First-principles data

hydroxyl-covered (0001) face of alpha-Al<sub>2</sub>O<sub>3</sub> with 15.3 bridged OH groups/nm², band of the Al-O stretch of OH bonded to two Al and Ru (one mode per cell) at the reacting site after the step O-H* + RuCp2 → O-Ru(C5H5)* + CpH, computational cell 1.4 nm² in area by rev-vdW-DF2 (remark: the product may have lower forms) -> mean internuclear distance r of the bonds taking part in the stretch 1.845 Å
H-passivated Ge(100)-(2×1), one H per dimer atom, with 12.5 O per nm² adsorbed, periodic surface cell, 1.28 nm² in area by r2SCAN+rVV10 (remark: a rebuilt layer, which a real surface needn't reach; this method missed its lab check on level shifts) -> E<sub>vac</sub>(modified) − E<sub>vac</sub>(unmodified), each relative to the potential deep in the slab 1.65 eV
amorphous InGaZnO4 with 6.9 OH per nm², band of the umbrella of CH3 bonded to Ga (one mode per cell) at the reacting site after the step O-GaMe2* + H2O → O-GaMe(OH)* + CH4 (earlier: GaMe3 binds at O-H and loses Me as CH4), 1.2 nm² cell by r2SCAN+rVV10 (remark: such values missed their lab check in r2SCAN+rVV10; one small patch, and a learned potential made the glass; the product may have lower forms) -> vibrational frequency in the harmonic approximation 1225 cm-1, ν̃_harm with H replaced by ²H 955 cm-1
MgCl<sub>2</sub>(10-14), ligand transfer Cl* + Hacnac → acnac* + HCl (acnac = 4-iminopent-2-en-2-olate), which hands acnac to a top Mg atom (originally bonded to 5 Cl), periodic surface cell, 1.56 nm² in area by RPBE//r2SCAN+rVV10 (remark: r2SCAN+rVV10 missed its lab check on barriers; the product has a lower form) -> overall activation barrier including product desorption (maximum energy increase from any state to a subsequent one) 1.75 eV
H-covered Si(001)-2×1, strained by −3.0% in its plane, neutral Bi atom on Si's site, 2.22 nm² cell by RPBE//r2SCAN+rVV10 (remark: r2SCAN+rVV10 missed its lab check; a state is metallic, and so sensitive to the k-mesh) -> surface segregation energy from the 9th to the 2nd atomic layer, negative if favored -0.18 eV, energy to move the atom from the ninth to the third atomic layer in the trough between dimer rows, negative if favourable -0.10 eV, segregation energy, ninth to third atomic layer beneath a dimer row, negative values favorable 0.04 eV, E<sub>seg</sub>(9→4, between dimer rows), negative if favourable -0.14 eV, layer-9-to-layer-4 segregation energy at an under-row site, negative for favourable segregation 0.16 eV, E<sub>seg</sub>(9→6), negative if favourable 0 eV
amorphous gallium zinc oxide with an atomic Ga:Zn ratio of 1:1, O atom (bonded to 2 Ga and 1 Zn; 3.35 Å from the defect) at an O vacancy (charge 0; the missing O was bonded to 1 Ga and 3 Zn; nearest metals Zn at 1.5 Å, Zn at 1.6 Å, Zn at 1.9 Å, Ga at 1.9 Å and Zn at 3.7 Å) by DFT (r2SCAN) (remark: not checked against measurements; a learned potential made the glass; with the core hole its sign may differ) -> O 1s binding energy shift without final-state effects, relative to the O average in the defect-free film 0.46 eV, O 1s binding energy shift in the initial-state approximation, relative to the same atom without the defect 0.12 eV
a-InGaZnO (In:Ga:Zn = 1:3:6), O atom (bonded to 2 Ga and 2 Zn; 3.34 Å from the defect) at an O vacancy with one H 2.9 Å away (charge -1; as H on metal; the missing O was bonded to 1 Ga and 2 Zn; the metals nearest to the vacant site are Ga at 1.5 Å, Zn at 1.7 Å, Zn at 1.8 Å, Zn at 2.7 Å and Ga at 3.3 Å) by DFT (r2SCAN) (remark: not checked against measurements; a learned potential made the glass; metals trap two of the electrons, and in HSE06 such forms are almost never as stable as charge +1; without the cell's charged background, about 0.2 eV higher per unit of positive charge; with the core hole its sign may differ) -> O 1s binding energy shift without final-state effects, relative to the O average in the defect-free film 0.22 eV, O 1s binding energy shift in the initial-state approximation, relative to the same atom without the defect 0.05 eV
zinc-blende GaP, As<sub>Ga</sub>, spin magnetic moments of 0 and 1 μB in charge states +2 and +1, respectively by DFT (r2SCAN) (remark: the same atoms are lower as another defect; such values missed their lab check) -> PL FWHM (0 K, electron capture, initial charge +2) 0.20 eV
CoCl<sub>2</sub>(10-14) with one added CoCl<sub>2</sub> unit, reaction Co* + 2 Cl* + 2 HBr(g) → CoBr2(g) + 2 HCl(g) at the added Co atom (originally bonded to 4 Cl), periodic surface cell, 1.49 nm² in area by HSE06-D3(BJ)//r2SCAN+rVV10 (remark: r2SCAN+rVV10 missed its lab check on which materials etch) -> overall reaction energy, normalized per atom removed 1.13 eV
aminated m-HfO<sub>2</sub>(001) bearing 3.8 μ-NH<sub>2</sub> and 3.8 μ-OH per nm², recoil ejection of H from the surface, outward normal impulse on an outermost hydrogen atom bound to 1 surface nitrogen atom, 1.06 nm² simulation cell at 0 K by DFT (r2SCAN) -> pre-recoil H–N bond distance between the kicked species and the surface 1.02 Å, Bader effective charge of the struck hydrogen atom before momentum transfer 0.41 e, average Bader charge on the bonded N neighbours prior to recoil -1.41 e
tetragonal SrTiO<sub>3</sub>, Mn<sub>Ti</sub>, charge 0, spin 3/2, about C1 symmetry, nucleus: Sr with 12 O at 2.67 to 2.88 Å, 3.34 Å from the atom with the most spin, mean of 6 alike by r2SCAN on HSE06 geometries (remark: some of the distortion may be the host's own; its structure isn't quite that of the measured centre; the isotropic part lacks core polarization) -> strontium-87 Fermi-contact hyperfine coupling -0.59 MHz, axial hyperfine constant b(⁸⁷Sr) (with A∥ = a + 2b) -0.09 MHz
a-InGaZnO (In:Ga:Zn = 1:3:2), O atom (bonded to 2 Ga and 1 Zn at 1.83 to 1.99 Å), quenched structure 8, no defects by HSE06 on r2SCAN geometries (remark: such values missed their lab check; a learned potential made the glass) -> ¹⁷O quadrupole coupling C_Q (eQV_zz/h) 5.34 MHz
Mo at the coincidence interface of Ir(111) with β-Si3N4(0001), one solute atom per 1.60 nm², matched at 25:3 surface cells, rotated by 30°, Si3N4 strained by 3.2% and 3.2% by RPBE (remark: the same calculation in r2SCAN missed its lab check; an idealized interface, with no sites tried inside the Si3N4; the fracture surfaces are metastable; includes a transfer of charge that parted faces wouldn't have) -> Rice-Wang change in work of separation per solute atom, solute on the Si<sub>3</sub>N<sub>4</sub> fracture surface (negative if embrittling) 2.83 eV
wurtzite AlN, Ru<sub>Al</sub>, charge 0, spin 1/2, about C1 symmetry, nucleus: Al with 4 N at 1.84 to 1.89 Å, 3.21 Å from the atom with the most spin by r2SCAN on HSE06 geometries -> ²⁷Al quadrupolar coupling constant -2.38 MHz, net unpaired spin inside the atomic Voronoi polyhedron 0.016 electrons
C-type Y<sub>2</sub>O<sub>3</sub>, Ge<sub>Y</sub>-Hf<sub>Y</sub> associate, charge -1, spin 1/2, on the Y site with 6 O at a mean 2.28 Å and the Y site with 6 O at a mean 2.28 Å, about C1 symmetry, nucleus: Hf with 6 O at 1.97 to 2.22 Å, part of the defect, 3.86 Å from the atom with the most spin by PBEsol on HSE06 geometries -> net unpaired spin inside the atomic Voronoi polyhedron -0.001 electrons
SiI<sub>2</sub>* → SiI* + I* on Si/Ti-terminated Ti<sub>5</sub>Si<sub>3</sub>(0001) by optB88-vdW//rev-vdW-DF2 (remark: not checked against measurements; the program warned about an electronic state) -> ΔE<sub>rxn</sub> (species adsorbed separately) -0.91 eV